Relaxed structures from a DFT study of the etch step (*O)3Si(CH3) + HF(g) → (*O)2SiF(CH3) + *OH (HF breaking the Si-O back bond) on α-cristobalite SiO2(101) with 4.9 Si-CH3 per nm²

They can include metastable forms, forms that only their symmetry keeps from distorting, and reference structures, such as a clean host or a free molecule. Many lattices were held, and may come from another functional. Learned potentials proposed many of the starting structures, and made any amorphous part.

A slab (8 C, 1 F, 33 H, 56 O and 32 Si atoms), relaxed in r2SCAN+rVV10 with the first 40 atoms held:
130
Lattice="12.8567 0 0 -2.0524 12.6918 0 0 0 22.5" pbc="T T F"
H 7.08 2.814 6
H 3.353 5.987 6
H -0.375 9.16 6
H 8.755 12.333 6
H 1.73 0.184 6.474
H 10.859 3.357 6.474
H 7.132 6.53 6.474
H 3.405 9.703 6.474
O 5.86 1.102 7.332
O 2.133 4.275 7.332
O 11.262 7.448 7.332
O 7.535 10.621 7.332
Si 6.589 2.542 7.355
Si 2.862 5.715 7.355
Si -0.866 8.888 7.355
Si 8.264 12.061 7.355
Si 2.254 0.295 7.843
O 9.267 0.518 7.774
Si 11.383 3.467 7.843
O 5.539 3.691 7.774
Si 7.656 6.64 7.843
O 1.812 6.864 7.774
Si 3.929 9.813 7.843
O 10.941 10.037 7.774
O 0 2.816 7.898
O 9.129 5.989 7.898
O 5.402 9.162 7.898
O 1.675 12.335 7.898
Si 5.232 0.017 8.345
O 2.383 1.84 8.29
Si 1.505 3.19 8.345
O 11.512 5.013 8.29
Si 10.634 6.363 8.345
O 7.785 8.186 8.29
Si 6.907 9.536 8.345
O 4.058 11.358 8.29
O 7.806 2.577 8.414
O 4.078 5.75 8.414
O 0.351 8.923 8.414
O 9.481 12.096 8.414
Si 9.1 1.722 8.833
Si 5.375 4.894 8.835
Si 1.649 8.067 8.84
Si 10.778 11.237 8.843
O 10.409 2.67 8.873
O 6.682 5.845 8.864
O 2.954 9.02 8.866
O -0.776 12.194 8.867
O 5.297 0.647 9.831
O 1.572 3.828 9.832
O 10.695 6.994 9.834
O 6.917 10.117 9.853
O 8.897 1.128 10.33
O 5.178 4.27 10.306
O 1.44 7.47 10.32
O 10.567 10.638 10.325
Si 4.787 0.397 11.343
O 0.399 2.12 11.397
Si 1.105 3.571 11.353
O 9.496 5.286 11.388
Si 10.213 6.734 11.351
Si 6.473 10.045 11.411
O 1.946 11.679 11.371
O 11.119 0.637 11.702
Si 9.667 1.307 11.716
O 3.79 1.608 11.745
Si 5.878 4.499 11.74
O 3.624 6.992 11.728
O 5.657 8.668 11.686
O -0.114 10.097 11.74
O 7.34 3.801 11.762
O 0.042 4.706 11.79
Si 2.149 7.644 11.761
O 9.164 7.873 11.797
Si -1.577 10.77 11.769
O 5.628 11.358 11.769
O 6.067 6.077 12.049
O 9.731 2.826 12.249
O 2.296 9.198 12.188
O -1.416 12.324 12.203
Si 12.596 0.975 12.322
Si 8.808 4.179 12.341
Si 1.348 10.514 12.324
O 5.978 0.41 12.419
O 2.331 3.647 12.405
O 11.453 6.785 12.391
Si 5.076 7.332 12.388
O 7.791 10.037 12.361
Si 3.649 2.793 12.849
O 4.932 3.798 12.845
O 1.218 6.879 12.839
O 8.78 0.53 12.923
Si -0.099 5.929 12.855
Si 9.018 9.105 12.853
O 10.369 10.01 12.86
Si 5.115 12.236 13.131
H 8.699 1.075 13.73
H 4.17 10.031 13.666
C 12.43 1.5 14.081
C 8.678 4.723 14.096
C 1.213 11.045 14.086
H 11.695 2.306 14.166
H 7.932 5.52 14.17
C 4.886 7.396 14.224
C 4.769 10.762 14.21
H 0.35 11.705 14.21
H 5.723 10.274 14.444
H 2.1 11.581 14.428
F 7.196 0.577 14.511
H 0.515 1.87 14.492
H 9.618 5.109 14.494
H 4.02 7.987 14.529
H 2.719 1.373 14.642
C 3.496 2.136 14.559
C -0.29 5.314 14.58
H 4.731 6.368 14.569
H 7.903 7.826 14.641
C 8.765 8.492 14.569
H 12.096 0.664 14.702
H 8.342 3.9 14.735
H 11.746 4.601 14.678
H 5.757 7.8 14.744
H 1.069 10.176 14.735
H 4.447 1.68 14.851
H 0.63 4.81 14.892
H 9.646 7.936 14.903
H 4.287 11.012 15.156
H 3.272 2.936 15.271
H -0.47 6.141 15.272
H 8.61 9.324 15.261

A slab (8 C, 1 F, 33 H, 56 O and 32 Si atoms), relaxed in r2SCAN+rVV10 with the first 40 atoms held:
130
Lattice="12.8567 0 0 -2.0524 12.6918 0 0 0 22.5" pbc="T T F"
H 7.08 2.814 6
H 3.353 5.987 6
H -0.375 9.16 6
H 8.755 12.333 6
H 1.73 0.184 6.474
H 10.859 3.357 6.474
H 7.132 6.53 6.474
H 3.405 9.703 6.474
O 5.86 1.102 7.332
O 2.133 4.275 7.332
O 11.262 7.448 7.332
O 7.535 10.621 7.332
Si 6.589 2.542 7.355
Si 2.862 5.715 7.355
Si -0.866 8.888 7.355
Si 8.264 12.061 7.355
Si 2.254 0.295 7.843
O 9.267 0.518 7.774
Si 11.383 3.467 7.843
O 5.539 3.691 7.774
Si 7.656 6.64 7.843
O 1.812 6.864 7.774
Si 3.929 9.813 7.843
O 10.941 10.037 7.774
O 0 2.816 7.898
O 9.129 5.989 7.898
O 5.402 9.162 7.898
O 1.675 12.335 7.898
Si 5.232 0.017 8.345
O 2.383 1.84 8.29
Si 1.505 3.19 8.345
O 11.512 5.013 8.29
Si 10.634 6.363 8.345
O 7.785 8.186 8.29
Si 6.907 9.536 8.345
O 4.058 11.358 8.29
O 7.806 2.577 8.414
O 4.078 5.75 8.414
O 0.351 8.923 8.414
O 9.481 12.096 8.414
Si 9.108 1.721 8.842
Si 5.374 4.891 8.835
Si 1.646 8.065 8.843
Si 10.771 11.237 8.838
O 10.386 2.703 8.85
O 6.677 5.848 8.863
O 2.953 9.02 8.867
O -0.775 12.187 8.87
O 1.568 3.852 9.819
O 10.69 6.982 9.84
O 5.306 0.614 9.851
O 6.938 10.13 9.862
O 9.03 1.112 10.339
O 5.181 4.257 10.303
O 1.437 7.469 10.328
O 10.493 10.617 10.299
O 11.603 1.298 11.137
Si 4.703 0.394 11.33
O 1.77 11.733 11.314
Si 1.381 3.652 11.405
O 9.742 5.114 11.407
Si 10.3 6.625 11.365
Si 6.504 9.923 11.404
O 7.473 3.85 11.545
O 5.588 8.607 11.539
Si 10.048 1.283 11.591
O 3.874 1.7 11.749
O 1.092 2.102 11.719
Si 6.003 4.486 11.674
O 3.604 6.996 11.748
O -0.198 10.045 11.676
Si -1.66 10.734 11.742
Si 2.142 7.672 11.768
O 0.205 4.634 11.922
O 9.191 7.677 11.89
O 5.638 11.205 11.889
O 6.098 6.071 11.982
O 2.252 9.252 12.147
Si -0.054 1.089 12.228
O 2.721 4 12.247
O -1.489 12.279 12.173
Si 8.889 4.069 12.309
Si 5.086 7.293 12.333
Si 1.233 10.526 12.263
O 9.67 2.654 12.371
O 11.567 6.753 12.359
O 7.74 9.775 12.422
O 5.837 0.234 12.48
O 10.056 0.022 12.602
Si 3.81 2.928 12.815
O 10.326 9.929 12.829
O 5.228 3.725 12.875
Si -0.017 5.912 12.91
O 1.26 6.916 12.89
Si 9.041 8.943 12.902
Si 4.852 11.901 13.104
H 9.404 0.017 13.311
F 7.868 0.182 13.962
C 12.359 1.487 13.981
H 11.65 2.317 14.031
C 8.609 4.686 14.024
H 7.94 5.55 14.005
H 3.585 9.976 14.003
C 1.039 11.091 14.014
H 0.068 11.583 14.122
C 5.022 7.408 14.177
H 1.802 11.811 14.313
C 4.281 10.721 14.383
H 11.906 0.627 14.477
H 2.589 1.622 14.502
H 0.396 1.779 14.54
C 3.431 2.316 14.508
H 9.535 4.99 14.518
H 4.125 7.913 14.539
H 8.138 3.907 14.63
C -0.271 5.356 14.646
H 5.006 6.384 14.566
H 5.891 7.912 14.606
H 11.77 4.634 14.726
C 8.888 8.402 14.655
H 1.071 10.249 14.712
H 8.066 7.702 14.813
H 5.166 10.201 14.763
H 4.301 1.785 14.907
H 0.636 4.872 15.02
H 9.812 7.905 14.967
H 3.2 3.137 15.192
H 3.822 11.244 15.224
H -0.495 6.202 15.302
H 8.735 9.265 15.309

A slab (8 C, 1 F, 33 H, 56 O and 32 Si atoms), relaxed in r2SCAN+rVV10 with the first 40 atoms held:
130
Lattice="12.8567 0 0 -2.0524 12.6918 0 0 0 22.5" pbc="T T F"
H 7.08 2.814 6
H 3.353 5.987 6
H -0.375 9.16 6
H 8.755 12.333 6
H 1.73 0.184 6.474
H 10.859 3.357 6.474
H 7.132 6.53 6.474
H 3.405 9.703 6.474
O 5.86 1.102 7.332
O 2.133 4.275 7.332
O 11.262 7.448 7.332
O 7.535 10.621 7.332
Si 6.589 2.542 7.355
Si 2.862 5.715 7.355
Si -0.866 8.888 7.355
Si 8.264 12.061 7.355
Si 2.254 0.295 7.843
O 9.267 0.518 7.774
Si 11.383 3.467 7.843
O 5.539 3.691 7.774
Si 7.656 6.64 7.843
O 1.812 6.864 7.774
Si 3.929 9.813 7.843
O 10.941 10.037 7.774
O 0 2.816 7.898
O 9.129 5.989 7.898
O 5.402 9.162 7.898
O 1.675 12.335 7.898
Si 5.232 0.017 8.345
O 2.383 1.84 8.29
Si 1.505 3.19 8.345
O 11.512 5.013 8.29
Si 10.634 6.363 8.345
O 7.785 8.186 8.29
Si 6.907 9.536 8.345
O 4.058 11.358 8.29
O 7.806 2.577 8.414
O 4.078 5.75 8.414
O 0.351 8.923 8.414
O 9.481 12.096 8.414
Si 9.102 1.721 8.839
Si 5.376 4.894 8.842
Si 1.649 8.066 8.842
Si 10.778 11.239 8.841
O 10.409 2.671 8.869
O 6.681 5.846 8.866
O 2.954 9.019 8.866
O -0.773 12.192 8.866
O 5.276 0.639 9.839
O 1.549 3.806 9.841
O 10.68 6.985 9.839
O 6.96 10.152 9.841
O 8.887 1.12 10.324
O 5.167 4.294 10.322
O 1.437 7.473 10.325
O 10.562 10.64 10.321
Si 4.733 0.386 11.337
Si 1.003 3.553 11.339
Si 10.135 6.726 11.336
Si 6.421 9.901 11.339
O 0.232 2.135 11.367
O 9.363 5.309 11.353
O 5.632 8.495 11.376
O 1.927 11.652 11.371
O -0.018 4.734 11.744
O 5.415 11.103 11.735
O 10.996 0.604 11.848
Si 9.55 1.309 11.779
O 3.712 1.56 11.757
O 7.268 3.777 11.848
Si 5.808 4.467 11.794
O 3.539 6.951 11.842
Si 2.078 7.637 11.798
O 9.112 7.905 11.75
O -0.181 10.123 11.827
Si -1.644 10.807 11.789
O 9.694 2.856 12.21
O 5.969 6.026 12.202
O 2.24 9.192 12.221
O -1.485 12.363 12.202
O 5.953 0.421 12.408
Si 12.495 0.998 12.361
O 2.209 3.579 12.42
Si 8.759 4.186 12.359
O 11.339 6.75 12.419
Si 5.032 7.347 12.355
O 7.623 9.929 12.422
Si 1.306 10.518 12.353
O 4.825 3.737 12.844
O 1.097 6.901 12.847
O 10.24 10.072 12.845
Si 5.21 12.263 12.846
O 8.563 0.582 12.864
Si 3.538 2.747 12.857
Si -0.191 5.912 12.853
Si 8.949 9.087 12.856
C 12.449 1.547 14.118
C 8.714 4.754 14.109
C 4.976 7.902 14.112
C 1.232 11.092 14.104
H 0.38 11.763 14.235
H 11.566 2.164 14.305
H 7.837 5.387 14.269
H 4.121 8.567 14.263
H 8.922 1.137 14.393
H 0.473 2.131 14.394
H 9.598 5.335 14.379
H 5.876 8.443 14.411
H 2.131 11.632 14.411
C 3.38 2.098 14.571
H 11.713 4.497 14.643
C -0.355 5.248 14.561
C 8.782 8.436 14.569
H 4.263 10.869 14.639
C 5.058 11.612 14.558
H 2.59 1.351 14.663
H 7.99 7.691 14.657
H 12.386 0.685 14.789
H 8.648 3.897 14.786
H 4.855 7.045 14.781
H 1.097 10.243 14.781
H 4.322 1.632 14.876
H 0.586 4.779 14.863
H 9.72 7.964 14.875
H 5.995 11.136 14.859
F 9.129 1.489 15.247
H 3.168 2.909 15.273
H -0.571 6.05 15.272
H 8.572 9.247 15.272
H 4.853 12.417 15.269

A slab (8 C, 1 F, 33 H, 56 O and 32 Si atoms), relaxed in r2SCAN+rVV10 with the first 40 atoms held:
130
Lattice="12.8567 0 0 -2.0524 12.6918 0 0 0 22.5" pbc="T T F"
H 7.08 2.814 6
H 3.353 5.987 6
H -0.375 9.16 6
H 8.755 12.333 6
H 1.73 0.184 6.474
H 10.859 3.357 6.474
H 7.132 6.53 6.474
H 3.405 9.703 6.474
O 5.86 1.102 7.332
O 2.133 4.275 7.332
O 11.262 7.448 7.332
O 7.535 10.621 7.332
Si 6.589 2.542 7.355
Si 2.862 5.715 7.355
Si -0.866 8.888 7.355
Si 8.264 12.061 7.355
Si 2.254 0.295 7.843
O 9.267 0.518 7.774
Si 11.383 3.467 7.843
O 5.539 3.691 7.774
Si 7.656 6.64 7.843
O 1.812 6.864 7.774
Si 3.929 9.813 7.843
O 10.941 10.037 7.774
O 0 2.816 7.898
O 9.129 5.989 7.898
O 5.402 9.162 7.898
O 1.675 12.335 7.898
Si 5.232 0.017 8.345
O 2.383 1.84 8.29
Si 1.505 3.19 8.345
O 11.512 5.013 8.29
Si 10.634 6.363 8.345
O 7.785 8.186 8.29
Si 6.907 9.536 8.345
O 4.058 11.358 8.29
O 7.806 2.577 8.414
O 4.078 5.75 8.414
O 0.351 8.923 8.414
O 9.481 12.096 8.414
Si 9.102 1.72 8.839
Si 5.376 4.893 8.843
Si 1.649 8.067 8.842
Si 10.778 11.239 8.842
O 10.409 2.671 8.869
O 6.681 5.847 8.866
O 2.954 9.02 8.866
O -0.773 12.192 8.867
O 5.275 0.64 9.839
O 1.549 3.806 9.841
O 10.679 6.985 9.839
O 6.959 10.151 9.84
O 8.885 1.117 10.323
O 5.168 4.295 10.324
O 1.437 7.473 10.324
O 10.564 10.64 10.322
Si 4.74 0.382 11.338
Si 1.01 3.546 11.34
Si 10.141 6.72 11.337
Si 6.428 9.897 11.341
O 0.249 2.123 11.369
O 9.381 5.297 11.354
O 5.648 8.487 11.387
O 1.941 11.645 11.377
O 5.417 11.094 11.74
O 11.003 0.598 11.832
Si 9.555 1.299 11.775
O 3.714 1.552 11.762
O 7.277 3.776 11.837
Si 5.816 4.463 11.794
O -0.017 4.721 11.752
O 3.548 6.948 11.829
Si 2.085 7.631 11.795
O 9.111 7.89 11.758
O -0.173 10.12 11.817
Si -1.638 10.799 11.789
O 9.699 2.845 12.209
O 5.973 6.02 12.209
O 2.244 9.185 12.226
O -1.485 12.353 12.212
O 5.964 0.424 12.403
Si 12.498 0.99 12.36
O 2.221 3.58 12.416
Si 8.767 4.176 12.354
O 11.351 6.75 12.414
Si 5.035 7.34 12.359
O 7.638 9.934 12.415
Si 1.311 10.512 12.354
O 4.837 3.727 12.844
O 1.11 6.888 12.844
O 10.253 10.051 12.844
Si 5.215 12.258 12.846
O 8.575 0.567 12.863
Si 3.545 2.744 12.857
Si -0.184 5.907 12.853
Si 8.953 9.079 12.856
C 12.431 1.545 14.113
C 8.712 4.739 14.104
C 4.955 7.887 14.118
C 1.221 11.083 14.105
H 0.381 11.773 14.223
H 11.569 2.197 14.276
H 7.853 5.401 14.25
H 4.1 8.554 14.257
H 8.954 1.108 14.395
H 0.472 2.094 14.41
H 9.611 5.286 14.396
H 5.851 8.423 14.438
H 2.125 11.602 14.431
C 3.382 2.101 14.573
C -0.35 5.259 14.566
C 8.77 8.441 14.57
H 4.258 10.867 14.633
C 5.052 11.613 14.558
H 2.587 1.36 14.669
H 11.701 4.531 14.667
H 7.949 7.728 14.665
H 12.318 0.687 14.782
H 8.605 3.881 14.775
H 4.818 7.025 14.778
H 1.055 10.235 14.776
H 4.321 1.631 14.88
H 0.583 4.768 14.861
H 9.689 7.933 14.876
H 5.988 11.14 14.87
F 9.175 1.451 15.25
H 3.176 2.917 15.272
H -0.533 6.074 15.272
H 8.594 9.262 15.271
H 4.838 12.419 15.265

A slab (8 C, 1 F, 33 H, 56 O and 32 Si atoms), relaxed in r2SCAN+rVV10 with the first 40 atoms held:
130
Lattice="12.8567 0 0 -2.0524 12.6918 0 0 0 22.5" pbc="T T F"
H 7.08 2.814 6
H 3.353 5.987 6
H -0.375 9.16 6
H 8.755 12.333 6
H 1.73 0.184 6.474
H 10.859 3.357 6.474
H 7.132 6.53 6.474
H 3.405 9.703 6.474
O 5.86 1.102 7.332
O 2.133 4.275 7.332
O 11.262 7.448 7.332
O 7.535 10.621 7.332
Si 6.589 2.542 7.355
Si 2.862 5.715 7.355
Si -0.866 8.888 7.355
Si 8.264 12.061 7.355
Si 2.254 0.295 7.843
O 9.267 0.518 7.774
Si 11.383 3.467 7.843
O 5.539 3.691 7.774
Si 7.656 6.64 7.843
O 1.812 6.864 7.774
Si 3.929 9.813 7.843
O 10.941 10.037 7.774
O 0 2.816 7.898
O 9.129 5.989 7.898
O 5.402 9.162 7.898
O 1.675 12.335 7.898
Si 5.232 0.017 8.345
O 2.383 1.84 8.29
Si 1.505 3.19 8.345
O 11.512 5.013 8.29
Si 10.634 6.363 8.345
O 7.785 8.186 8.29
Si 6.907 9.536 8.345
O 4.058 11.358 8.29
O 7.806 2.577 8.414
O 4.078 5.75 8.414
O 0.351 8.923 8.414
O 9.481 12.096 8.414
Si 9.104 1.72 8.841
Si 5.375 4.893 8.842
Si 1.648 8.066 8.843
Si 10.778 11.239 8.843
O 10.41 2.673 8.867
O 6.682 5.844 8.87
O 2.954 9.018 8.867
O -0.773 12.193 8.867
O 5.279 0.638 9.837
O 1.552 3.814 9.837
O 10.687 6.988 9.838
O 6.941 10.151 9.843
O 8.89 1.121 10.319
O 5.164 4.295 10.331
O 1.434 7.465 10.323
O 10.57 10.64 10.324
Si 4.768 0.338 11.336
Si 1.061 3.534 11.346
O 9.443 5.249 11.337
Si 10.169 6.69 11.337
Si 6.428 9.862 11.347
O 0.351 2.088 11.4
O 5.701 8.418 11.363
O 1.976 11.598 11.355
O 11.046 0.599 11.764
Si 9.568 1.254 11.779
O 3.711 1.483 11.771
O 7.318 3.777 11.807
Si 5.849 4.432 11.783
O 0.011 4.671 11.795
O 3.56 6.927 11.803
Si 2.095 7.607 11.789
O 9.119 7.833 11.782
O -0.157 10.101 11.804
Si -1.626 10.774 11.791
O 5.381 11.003 11.802
O 9.716 2.801 12.233
O 2.252 9.154 12.235
O -1.474 12.32 12.248
Si 8.812 4.146 12.349
O 5.944 5.966 12.275
Si 1.328 10.487 12.345
O 5.993 0.395 12.39
Si 12.517 0.968 12.35
O 2.319 3.609 12.372
O 11.387 6.728 12.404
Si 5.039 7.319 12.355
O 7.657 9.899 12.4
O 8.627 0.468 12.822
Si 3.565 2.685 12.847
O 1.141 6.85 12.846
O 10.273 10.004 12.836
O 4.948 3.578 12.851
Si -0.161 5.882 12.867
Si 8.964 9.045 12.856
Si 5.246 12.232 12.867
H 6.054 2.823 13.961
C 12.375 1.534 14.099
C 8.755 4.758 14.085
C 4.936 7.921 14.094
C 1.235 11.072 14.092
H 11.53 2.223 14.193
H 7.887 5.409 14.218
H 4.119 8.643 14.181
H 0.409 11.779 14.2
H 9.644 5.335 14.35
H 5.852 8.413 14.426
H 2.149 11.571 14.42
H 0.411 2.053 14.455
H 2.492 1.393 14.639
C 3.339 2.077 14.566
F 6.61 2.441 14.621
C -0.343 5.259 14.588
C 8.774 8.431 14.58
C 5.056 11.649 14.599
H 11.714 4.522 14.682
H 7.966 7.704 14.676
H 4.247 10.927 14.717
H 12.186 0.684 14.762
H 8.651 3.923 14.782
H 4.726 7.092 14.777
H 1.045 10.229 14.764
H 4.233 1.546 14.905
H 0.59 4.784 14.906
H 9.699 7.947 14.905
H 5.983 11.17 14.93
H 3.168 2.91 15.255
H -0.551 6.08 15.279
H 8.572 9.261 15.263
H 4.863 12.504 15.252

A slab (8 C, 1 F, 33 H, 56 O and 32 Si atoms), relaxed in r2SCAN+rVV10 with the first 40 atoms held:
130
Lattice="12.8567 0 0 -2.0524 12.6918 0 0 0 22.5" pbc="T T F"
H 7.08 2.814 6
H 3.353 5.987 6
H -0.375 9.16 6
H 8.755 12.333 6
H 1.73 0.184 6.474
H 10.859 3.357 6.474
H 7.132 6.53 6.474
H 3.405 9.703 6.474
O 5.86 1.102 7.332
O 2.133 4.275 7.332
O 11.262 7.448 7.332
O 7.535 10.621 7.332
Si 6.589 2.542 7.355
Si 2.862 5.715 7.355
Si -0.866 8.888 7.355
Si 8.264 12.061 7.355
Si 2.254 0.295 7.843
O 9.267 0.518 7.774
Si 11.383 3.467 7.843
O 5.539 3.691 7.774
Si 7.656 6.64 7.843
O 1.812 6.864 7.774
Si 3.929 9.813 7.843
O 10.941 10.037 7.774
O 0 2.816 7.898
O 9.129 5.989 7.898
O 5.402 9.162 7.898
O 1.675 12.335 7.898
Si 5.232 0.017 8.345
O 2.383 1.84 8.29
Si 1.505 3.19 8.345
O 11.512 5.013 8.29
Si 10.634 6.363 8.345
O 7.785 8.186 8.29
Si 6.907 9.536 8.345
O 4.058 11.358 8.29
O 7.806 2.577 8.414
O 4.078 5.75 8.414
O 0.351 8.923 8.414
O 9.481 12.096 8.414
Si 9.104 1.72 8.841
Si 5.375 4.893 8.842
Si 1.648 8.066 8.843
Si 10.778 11.239 8.843
O 10.409 2.673 8.867
O 6.682 5.844 8.87
O 2.955 9.018 8.867
O -0.773 12.193 8.867
O 5.28 0.64 9.837
O 1.551 3.815 9.836
O 10.685 6.986 9.838
O 6.941 10.146 9.845
O 8.891 1.121 10.32
O 5.163 4.292 10.33
O 1.436 7.466 10.324
O 10.572 10.641 10.324
Si 4.765 0.336 11.334
Si 1.057 3.535 11.344
O 9.439 5.25 11.34
Si 10.166 6.691 11.338
Si 6.427 9.86 11.349
O 1.973 11.596 11.346
O 0.343 2.091 11.395
O 5.7 8.416 11.373
O 11.042 0.597 11.771
Si 9.565 1.253 11.781
O 3.707 1.48 11.769
O 7.316 3.772 11.808
Si 5.847 4.427 11.782
O 0.009 4.674 11.793
O 3.559 6.927 11.808
Si 2.095 7.609 11.79
O 9.117 7.835 11.782
O -0.159 10.102 11.81
Si -1.626 10.776 11.792
O 5.38 11.003 11.799
O 9.714 2.8 12.235
O 2.253 9.155 12.237
O -1.475 12.323 12.247
Si 12.515 0.97 12.35
O 5.944 5.96 12.274
Si 1.329 10.489 12.344
O 5.987 0.39 12.392
O 2.315 3.606 12.37
Si 8.809 4.145 12.35
O 11.383 6.728 12.405
Si 5.039 7.313 12.361
O 7.656 9.901 12.403
O 8.621 0.469 12.823
Si 3.56 2.682 12.844
O 4.944 3.574 12.849
O 1.138 6.853 12.846
O 10.271 10.007 12.836
Si -0.163 5.884 12.866
Si 8.963 9.046 12.857
Si 5.242 12.228 12.867
H 6.05 2.82 13.967
C 12.383 1.542 14.099
C 8.752 4.755 14.087
C 4.94 7.9 14.105
C 1.246 11.084 14.088
H 11.511 2.193 14.207
H 7.887 5.411 14.219
H 4.122 8.62 14.204
H 0.411 11.781 14.2
H 0.402 2.104 14.431
H 9.644 5.328 14.353
H 5.856 8.392 14.438
H 2.156 11.6 14.402
H 2.483 1.392 14.635
C 3.331 2.076 14.564
F 6.603 2.439 14.63
C -0.34 5.259 14.587
C 8.781 8.431 14.581
C 5.053 11.637 14.596
H 11.725 4.513 14.682
H 7.974 7.703 14.682
H 4.241 10.918 14.71
H 12.249 0.691 14.772
H 8.643 3.921 14.783
H 4.735 7.063 14.779
H 1.077 10.245 14.769
H 4.223 1.545 14.906
H 0.598 4.796 14.906
H 9.709 7.947 14.9
H 5.978 11.153 14.923
H 3.156 2.91 15.25
H -0.558 6.078 15.278
H 8.584 9.26 15.266
H 4.864 12.489 15.255

A slab (8 C, 1 F, 33 H, 56 O and 32 Si atoms), relaxed in r2SCAN+rVV10 with the first 40 atoms held:
130
Lattice="12.8567 0 0 -2.0524 12.6918 0 0 0 22.5" pbc="T T F"
H 7.08 2.814 6
H 3.353 5.987 6
H -0.375 9.16 6
H 8.755 12.333 6
H 1.73 0.184 6.474
H 10.859 3.357 6.474
H 7.132 6.53 6.474
H 3.405 9.703 6.474
O 5.86 1.102 7.332
O 2.133 4.275 7.332
O 11.262 7.448 7.332
O 7.535 10.621 7.332
Si 6.589 2.542 7.355
Si 2.862 5.715 7.355
Si -0.866 8.888 7.355
Si 8.264 12.061 7.355
Si 2.254 0.295 7.843
O 9.267 0.518 7.774
Si 11.383 3.467 7.843
O 5.539 3.691 7.774
Si 7.656 6.64 7.843
O 1.812 6.864 7.774
Si 3.929 9.813 7.843
O 10.941 10.037 7.774
O 0 2.816 7.898
O 9.129 5.989 7.898
O 5.402 9.162 7.898
O 1.675 12.335 7.898
Si 5.232 0.017 8.345
O 2.383 1.84 8.29
Si 1.505 3.19 8.345
O 11.512 5.013 8.29
Si 10.634 6.363 8.345
O 7.785 8.186 8.29
Si 6.907 9.536 8.345
O 4.058 11.358 8.29
O 7.806 2.577 8.414
O 4.078 5.75 8.414
O 0.351 8.923 8.414
O 9.481 12.096 8.414
Si 9.1 1.718 8.843
Si 5.377 4.896 8.846
Si 1.648 8.066 8.84
Si 10.781 11.24 8.846
O 10.408 2.667 8.871
O 6.683 5.845 8.866
O 2.953 9.02 8.864
O -0.772 12.195 8.863
O 1.521 3.823 9.832
O 10.663 6.996 9.835
O 7.013 10.141 9.83
O 5.302 0.603 9.859
O 8.84 1.109 10.323
O 5.165 4.325 10.339
O 1.425 7.456 10.312
O 10.598 10.665 10.338
H 5.393 11.864 10.832
Si 0.931 3.626 11.32
Si 10.068 6.812 11.323
Si 6.348 9.942 11.291
Si 4.695 0.477 11.354
O 0.135 2.223 11.382
O 9.248 5.418 11.366
O 5.588 8.52 11.374
O 5.26 11.136 11.452
O 1.889 11.756 11.494
O 3.638 1.678 11.609
O -0.073 4.834 11.689
O 9.079 8.035 11.687
Si 9.475 1.35 11.796
Si 5.751 4.514 11.833
Si 2.04 7.673 11.788
Si -1.677 10.89 11.832
O 10.923 0.646 11.855
O 7.209 3.819 11.937
O 3.493 6.975 11.88
O -0.214 10.224 11.97
O 9.654 2.929 12.117
O 2.21 9.239 12.136
O -1.54 12.46 12.21
O 5.906 6.066 12.263
Si 12.41 1.07 12.364
O 2.132 3.664 12.406
Si 8.725 4.245 12.354
O 11.259 6.814 12.423
Si 4.98 7.405 12.384
O 7.511 10.009 12.417
Si 1.313 10.56 12.427
O 5.863 0.659 12.456
Si 3.448 2.789 12.786
Si -0.254 5.987 12.825
O 1.025 6.986 12.84
Si 8.859 9.188 12.821
O 10.139 10.191 12.849
O 8.501 0.674 12.884
O 4.743 3.77 12.855
Si 7.04 0.485 13.547
C 12.311 1.626 14.121
C 8.773 4.775 14.122
C 4.913 8.044 14.109
H 4.208 8.881 14.153
C 1.402 10.967 14.22
F 4.913 11.718 14.183
H 11.426 2.256 14.253
H 9.602 5.455 14.327
H 2.325 1.375 14.439
C 3.209 2.017 14.438
H 0.322 2.206 14.441
H 7.847 5.299 14.377
C -0.405 5.291 14.522
H 7.961 7.671 14.546
H 5.878 8.421 14.454
C 8.704 8.47 14.508
H 2.428 11.206 14.516
H 0.76 11.812 14.476
H 6.585 2.669 14.587
H 11.663 4.541 14.596
H 4.066 1.4 14.713
H 12.209 0.764 14.787
H 8.862 3.916 14.793
H 0.539 4.819 14.81
H 4.572 7.273 14.805
H 9.665 8.053 14.822
H 1.074 10.105 14.809
C 6.838 1.668 14.944
H 3.079 2.778 15.213
H -0.617 6.083 15.246
H 8.415 9.238 15.232
H 7.768 1.725 15.516
H 6.053 1.346 15.632
